Relaxed structures from a DFT study of interstitial O near the interface of amorphous HfO2 on amorphous InGaZn4O7

They can include metastable forms and reference structures, such as a clean host or a free molecule. Learned potentials proposed many of the starting structures, and made any amorphous part.

A periodic cell (Ga22Hf80In22O315Zn88), relaxed in HSE06:
527
Lattice="11 11 0 -11 11 0 0 0 26.5684" pbc="T T T"
O -6.65 8.621 0.096
O 4.329 8.616 0.09
O 7.261 12.608 0.165
O -0.049 7.114 0.545
O -0.06 18.066 0.536
O 2.934 6.457 0.619
O 2.928 17.463 0.624
In 1.567 13.497 0.793
In 1.58 2.49 0.859
O -4.267 8.933 0.93
O 6.7 8.91 0.945
O -1.3 9.489 0.89
O -1.258 20.422 0.895
Zn 0.136 10.799 1.028
Zn -3.674 7.08 1.113
Zn -3.674 18.047 1.104
Zn 0.139 21.791 1.069
O -4.842 5.509 1.343
Zn 5.556 12.872 1.258
O -4.858 16.513 1.324
O 1.297 4.454 1.449
Zn 2.78 8.331 1.413
Zn -8.161 8.358 1.426
Zn -5.097 12.776 1.408
O 1.305 15.441 1.413
O 1.821 9.947 1.506
O -9.137 9.969 1.486
O -5.82 10.964 1.495
O 5.181 10.984 1.494
In -3.048 10.479 1.562
In 8.005 10.265 1.771
Zn 4.407 17.04 1.941
O 0.022 1.594 2.029
Zn 4.396 6.016 1.963
O -0.077 12.591 1.995
Zn 3.3 11.019 2.148
Zn -0.834 7.905 2.181
Zn -7.654 11.036 2.165
Zn -0.809 18.852 2.189
O -3.142 12.411 2.256
O 2.697 12.866 2.425
Zn -5.495 9.149 2.545
Zn 5.441 9.082 2.547
O -8.263 12.861 2.474
O -5.535 14.18 2.621
O -2.097 4.006 2.685
Zn -4.055 4.326 2.683
Ga -1.661 13.34 2.731
O 5.539 14.057 2.71
O -2.073 15.104 2.675
Zn -4.051 15.347 2.695
O -2.553 7.171 2.777
O -2.578 18.201 2.774
Ga -1.496 2.326 2.853
O -6.802 7.782 2.861
O 4.122 7.776 2.854
O 8.491 11.813 2.97
Zn 1.495 5.117 3.209
Zn 1.483 16.155 3.159
O 3.483 5.39 3.61
O -3.922 9.927 3.571
O 3.478 16.376 3.576
O 0.138 17.514 3.646
O 0.13 6.458 3.665
O 6.889 9.78 3.664
Zn 1.015 12.83 3.686
In 3.775 14.203 3.733
Zn 1.12 1.761 3.766
In -7.199 14.203 3.761
O -0.743 9.132 3.924
O -0.816 20.159 3.923
O -6.913 10.475 3.979
O 3.961 10.549 3.989
In -1.93 5.641 4.128
In -1.931 16.668 4.123
O 1.801 3.515 4.444
Zn -2.784 8.611 4.4
Zn 8.177 8.578 4.448
Zn -5.166 11.2 4.43
Zn 5.738 11.201 4.436
O 1.743 14.513 4.39
Zn 9.667 11.04 4.457
O -1.021 12.856 4.478
O -0.798 1.967 4.612
O -3.884 4.846 4.609
Ga 3.585 7.003 4.632
O 2.17 8.329 4.614
O -3.881 15.844 4.622
Ga 3.605 18.008 4.606
O 2.195 19.348 4.596
Zn -0.868 10.918 4.713
Ga 0.389 7.91 4.783
Ga 0.395 19 4.752
O -9.524 11.317 5.103
O 1.286 11.301 5.087
O -5.946 13.04 5.066
O 4.99 13.065 5.085
Ga -8.183 10.009 5.168
Ga 2.723 10.008 5.171
Zn -4.595 14.332 5.503
Zn 6.385 14.338 5.49
O -2.703 7.155 5.663
O -5.939 7.369 5.678
O 5.059 7.383 5.67
O -2.722 18.131 5.686
O -0.924 15.944 5.85
Zn 1.091 4.643 5.917
O -0.918 4.949 5.878
Zn 1.075 15.672 5.872
Zn -4.464 6.128 6.055
O -2.073 10.417 6.132
O 8.834 10.445 6.093
Zn -1.408 14.041 6.078
Zn -4.483 17.116 6.068
Zn -1.368 3.05 6.166
O 2.417 17.073 6.201
O 2.421 6.082 6.254
O -4.966 10.818 6.414
O 5.977 10.861 6.421
Ga 1.218 1.317 6.629
O 0.09 7.912 6.59
Ga 1.191 12.335 6.644
O 0.094 18.938 6.562
Zn 5.354 8.97 6.744
O -3.197 13.405 6.746
Zn -5.656 8.928 6.824
Zn -6.301 12.277 6.799
Zn 4.661 12.327 6.817
O 7.787 13.43 6.751
O -7.67 9.484 6.902
O 3.294 9.5 6.887
O 0.491 13.99 6.908
O -5.612 15.514 6.894
O 5.383 15.505 6.884
O 0.546 2.983 6.971
Ga -3.297 11.491 6.965
Ga 7.654 11.527 6.965
In -1.524 6.549 7.328
In -1.514 17.56 7.319
Zn -0.828 20.597 7.255
Zn -0.802 9.555 7.38
O -8.114 12.122 7.449
O 2.844 12.124 7.426
Zn 3.73 5.294 7.503
Zn 3.741 16.326 7.464
Zn 2.04 18.689 7.513
Zn 1.995 7.66 7.558
O 0.131 0.281 7.7
O 0.129 11.292 7.724
O -3.351 5.528 7.999
O -3.332 16.511 8.014
O -4.7 8.327 8.426
O 6.338 8.34 8.353
In -4.386 14.659 8.43
In 6.593 14.683 8.433
Ga -8.302 10.458 8.496
Ga 2.667 10.462 8.482
O -5.717 13.025 8.519
O 5.236 13.056 8.538
Zn 0.675 3.887 8.746
O -0.295 5.571 8.734
Zn 0.652 14.897 8.701
O -0.305 16.585 8.736
O -1.632 19.423 8.681
O -1.605 8.392 8.764
O 1.464 9.096 8.85
O -3.284 11.253 8.772
O 7.681 11.278 8.767
O 3.514 17.883 8.762
O 2.644 4.16 8.909
O 3.497 6.903 8.854
O 2.611 15.162 8.918
O 1.507 20.08 8.861
Zn -7.661 13.352 9.201
Zn 3.313 13.373 9.236
Ga 0.265 0.922 9.43
Zn 4.638 8.362 9.465
Ga 0.265 11.932 9.451
In -4.247 6.502 9.603
O -6.786 10.249 9.644
O 4.196 10.259 9.608
Zn -5.234 11.527 9.635
Zn 5.735 11.557 9.635
In -4.239 17.462 9.609
Zn -6.422 8.314 9.668
O -0.302 2.587 9.816
In -3.284 9.35 9.838
In 7.682 9.359 9.786
O -8.942 11.785 9.841
O -0.291 13.606 9.811
O 2.061 11.783 9.853
O -5.628 15.912 10.033
O 5.368 15.946 10.061
In -0.119 19.935 10.177
In -0.063 8.954 10.303
O -0.862 10.905 10.412
O 10.122 10.876 10.364
Zn -2.712 12.361 10.445
Zn 8.255 12.359 10.446
O -3.604 14.133 10.416
O 7.357 14.131 10.411
In 3.314 16.563 10.422
In 3.325 5.519 10.454
Ga -0.704 5.937 10.46
Ga -0.712 16.926 10.468
O 6.067 7.987 10.849
O -2.55 6.128 10.861
O -4.767 8.05 10.932
O -2.555 17.118 10.887
O -6.915 13.118 11.041
O 0.547 7.135 11.057
O -4.054 11.015 11.12
O 6.894 10.993 11.101
O 4.06 13.123 11.072
O 0.477 18.181 11.06
Zn -5.413 14.362 11.358
Zn 5.559 14.384 11.371
O -2 8.887 11.508
In -7.655 11.028 11.548
In 3.335 10.996 11.55
O -2.083 19.877 11.454
Zn -2.562 4.282 11.608
O -7.266 7.337 11.582
Zn -2.548 15.274 11.645
O -0.566 4.564 11.703
O -0.526 15.572 11.72
Zn -0.23 2.631 11.769
Zn -0.232 13.632 11.768
O 1.604 9.82 11.947
O -9.399 9.927 11.989
O 2.314 4.623 12.074
O 3.72 6.919 12.078
O 2.42 15.729 12.148
Zn 2.013 19.06 12.09
Zn 2.058 7.965 12.164
Zn 9.466 10.609 12.222
Zn -1.553 10.637 12.275
O -1.899 12.619 12.325
O 9.088 12.592 12.289
Zn -8.243 13.699 12.408
Zn 2.742 13.718 12.404
Zn -2.731 7.406 12.506
Zn -2.68 18.401 12.537
Ga -5.831 8.033 12.579
Ga 5.181 7.955 12.56
O 4.718 9.735 12.577
O -6.24 9.836 12.632
O 1.025 1.884 12.991
Zn -4.569 10.832 12.973
Zn 6.373 10.786 12.95
O 1.034 12.854 12.968
Zn 0.577 5.448 13.056
Zn 0.593 16.486 13.081
O -5.837 15.035 13.166
O 5.139 15.002 13.204
O -4.483 7.035 13.409
O 6.56 7.055 13.419
O -2.828 4.095 13.529
O 3.744 11.923 13.477
O -7.285 12.014 13.465
Zn 3.498 5.14 13.615
O -2.797 15.127 13.568
Zn -9.953 10.905 13.708
Zn 1.061 10.858 13.701
O 1.459 18.168 13.713
O 1.384 7.127 13.769
O 6.537 12.612 13.808
O -4.431 12.654 13.815
Ga 8.261 13.267 13.845
Zn 3.481 15.978 13.814
Zn -4.51 5.102 13.944
O -1.483 6.67 13.856
O -0.79 9.983 13.928
Ga -2.702 13.298 13.895
O -1.425 17.683 13.873
O -0.799 20.98 13.88
Zn -4.496 16.114 13.97
Zn -0.278 8.105 14.334
O -3.803 9.599 14.301
O 7.161 9.61 14.315
Zn -0.225 19.14 14.307
O 2.966 3.256 14.418
O 2.921 14.145 14.419
O -0.07 4.275 14.621
O -6.498 8.166 14.631
Zn -6.928 10.313 14.587
Zn 4.084 10.254 14.618
O -0.059 15.297 14.634
O 4.526 8.217 14.735
Hf 4.803 13.211 14.71
Hf -6.182 13.28 14.677
O 2.191 9.727 14.893
O -8.797 9.767 14.92
Hf 1.152 2.723 14.988
Hf 1.08 13.666 14.997
O 9.274 12.517 15.179
O -1.648 12.582 15.219
Hf -1.749 5.248 15.291
Hf -1.718 16.281 15.338
O 3.111 5.779 15.437
Hf 2.574 7.726 15.406
Hf -2.233 10.301 15.434
Hf 8.752 10.332 15.394
Hf 2.585 18.735 15.393
Hf -4.473 7.854 15.508
Hf 6.512 7.871 15.536
O 3.041 16.76 15.519
O -3.758 5.891 15.588
O 0.962 11.829 15.604
O -10.036 11.892 15.615
O -3.734 16.924 15.612
O -6.228 11.721 16.006
O -5.888 14.805 16.045
O 0.64 7.949 16.148
O -2.526 8.336 16.125
O 4.78 11.684 16.051
O 5.034 14.77 16.061
O 0.646 18.926 16.118
O -2.524 19.36 16.131
O -2.847 3.755 16.199
O -2.812 14.795 16.239
O 7.562 11.433 16.62
O -3.45 11.481 16.55
O -0.722 20.996 16.621
O -0.757 9.974 16.729
O 1.835 3.332 16.821
O 1.795 14.292 16.805
Hf 1.306 10.244 16.878
Hf -9.676 10.286 16.865
O -5.61 6.589 17
O 5.372 6.573 17.024
O -5.148 9.125 16.965
O 5.877 9.099 17.049
Hf 3.378 4.66 17.118
O -1.229 5.997 17.056
O -1.188 17.034 17.124
O -8.087 8.751 17.172
O 2.913 8.77 17.169
Hf -2.274 13.102 17.233
Hf 8.732 13.09 17.207
Hf 3.34 15.623 17.196
Hf -4.418 4.718 17.352
Hf -4.415 15.739 17.37
Hf -0.858 7.96 17.514
Hf -0.88 19.038 17.462
Hf -5.164 11.086 17.648
Hf 5.847 11.063 17.705
O -0.767 3.494 18.026
O -9.062 11.705 18.089
O 1.908 11.675 18.096
O -0.767 14.519 18.067
Hf -6.511 7.933 18.169
Hf 4.461 7.938 18.187
O -0.884 1.02 18.317
O 2.948 6.24 18.327
O -0.873 12.039 18.311
O 7.236 13.838 18.318
O -3.777 13.883 18.326
O 2.993 17.242 18.396
Hf 0.89 2.302 18.51
Hf 0.882 13.289 18.509
O -6.136 15.28 18.497
O 4.887 15.28 18.51
O 0.392 20.345 18.623
O -3.329 5.806 18.711
O 0.453 9.259 18.669
O -3.322 16.86 18.753
O -2.229 8.657 18.931
O -6.276 9.892 18.95
O -2.216 19.661 18.939
O 4.697 9.892 19.003
O -3.545 11.294 19.012
Hf -1.449 5.096 19.15
O 7.436 11.242 19.094
O 2.278 3.806 19.221
O 0.148 6.656 19.17
O -5.933 12.503 19.198
O 5.106 12.492 19.25
O 2.316 14.813 19.174
Hf -1.435 16.127 19.182
O 0.258 17.798 19.314
Hf -1.697 10.615 19.575
Hf 9.319 10.616 19.594
O -5.393 7.433 19.845
O 5.598 7.405 19.833
Hf 1.78 5.68 20.058
Hf -6.854 14.24 20.075
Hf 4.184 14.248 20.099
Hf 1.815 16.664 20.113
Hf 7.64 7.641 20.248
Hf -3.354 7.685 20.289
Hf -3.835 13.006 20.308
Hf 7.189 12.989 20.325
O -2.364 3.601 20.376
O -2.382 14.655 20.374
Hf 1.048 19.779 20.393
O 0.606 1.981 20.51
Hf 1.116 8.905 20.471
Hf -6.658 10.982 20.544
O 0.583 13.021 20.503
O 2.69 7.575 20.64
O -8.616 10.298 20.605
Hf 4.373 10.999 20.606
O -0.09 4.649 20.734
O 2.405 10.406 20.657
O -0.088 15.663 20.744
O 2.681 18.536 20.733
O -2.063 12.146 20.839
O -2.065 6.374 20.918
O 8.949 12.116 20.888
O -2.039 17.392 20.934
O -0.173 10.398 21.037
O -0.159 21.328 21.049
O -5.144 14.431 21.096
O 5.898 14.435 21.104
O 3.515 4.985 21.186
O -7.692 12.668 21.165
O 3.338 12.719 21.172
O -2.681 9.53 21.28
O 8.316 9.504 21.305
O 3.482 15.896 21.261
O -4.867 11.535 21.425
O 6.142 11.545 21.534
Hf -0.993 2.74 21.565
Hf -1.037 13.76 21.555
Hf -6.328 7.407 21.7
Hf 4.667 7.367 21.672
O 4.747 9.422 21.885
O -6.278 9.457 21.871
Hf -9.436 11.725 21.851
Hf 1.569 11.848 21.883
O -0.078 7.967 22.02
O 6.712 7.914 22.135
O -0.063 18.952 22.055
O -4.293 7.98 22.155
O 1.36 5.918 22.3
O 1.357 16.864 22.348
Hf -0.825 5.884 22.442
Hf -0.827 16.903 22.48
O -5.298 5.912 22.67
O 5.671 5.879 22.682
Hf -4.388 10.034 22.681
Hf 6.683 9.955 22.654
O -3.191 13.55 22.666
O 7.812 13.56 22.728
O 1.574 14.042 22.849
O 1.678 3.204 22.931
Hf -1.092 9.896 22.869
Hf -1.103 20.887 22.891
O -0.18 1.137 22.957
O -9.487 9.722 23.022
O 1.471 9.708 22.975
O -0.203 12.11 23.001
Hf -4.519 15.069 22.961
Hf 6.473 15.097 22.972
Hf 2.886 4.641 23.116
O -0.738 3.949 23.184
O -0.778 14.938 23.212
Hf 2.78 15.496 23.154
O -2.75 5.512 23.435
O 3.528 7.314 23.351
Hf 1.489 7.681 23.441
O -2.775 16.504 23.436
O 3.568 18.413 23.39
Hf 1.533 18.68 23.439
O -2.728 10.912 23.541
O 8.255 10.892 23.582
O -6.433 14.474 23.613
O 4.541 14.453 23.592
O 2.536 11.868 23.725
O -2.175 8.307 23.801
O -8.627 11.959 23.774
O -2.19 19.285 23.794
Hf -3.898 7.108 24.111
Hf 7.084 7.086 24.116
O -5.306 11.628 24.23
Hf 0.497 2.476 24.509
O -0.074 6.742 24.46
O -4.917 8.935 24.48
O 6.081 8.944 24.483
O 5.732 11.722 24.536
Hf 0.344 13.498 24.526
O -0.07 17.729 24.454
Hf -3.319 12.499 24.636
Hf 7.745 12.591 24.631
O 2.409 5.686 24.82
O -0.254 9.716 24.79
Hf -6.964 12.866 24.839
O 2.42 16.689 24.788
O -0.279 20.71 24.791
Zn -1.908 4.188 24.877
Hf 4.024 12.877 24.866
O 7.077 14.643 24.949
Zn -1.978 15.199 24.917
Hf -9.196 10.423 25.009
Hf 1.811 10.434 24.964
O -3.896 14.584 24.955
O -1.468 2.151 25.09
O 2.117 8.431 25.246
O -1.561 13.115 25.182
O -5.413 6.19 25.275
O 5.572 6.151 25.28
O 2.065 19.398 25.281
Hf 3.856 7.145 25.44
O 2.224 13.978 25.411
Hf -7.136 7.165 25.453
O 2.365 2.93 25.561
Hf -1.163 8.111 25.65
O -0.056 4.145 25.702
O -0.152 15.173 25.724
Hf -1.151 19.091 25.652
O -7.362 11.024 25.761
O -2.813 7 25.916
O 3.597 11.054 25.855
O -2.821 17.995 25.913
O 0.807 0.891 26.045
O 0.809 11.905 26.021
Hf -5.469 10.175 26.061
Hf 5.494 10.152 26.111
Zn 5.829 15.464 26.241
O -3.742 11.361 26.296
Zn -5.155 15.395 26.265
Hf 1.064 5.623 26.396
O 7.49 11.204 26.449
O -5.949 13.603 26.385
O 4.674 13.898 26.446
Hf 1.067 16.619 26.361
